{"formula": "Si vacancy with added 2 H near the interface of nitrided SiO2 on 4H-SiC(11-20)", "case": "4H-SiC side, 2.2 Å from interface no. 1", "xc": "TASK", "remark": "one site in one model; a broken-symmetry spin state; the same calculation in HSE06 missed its lab check", "0/-1 CTL referenced to the 4H-SiC VBM [eV]": 1.15}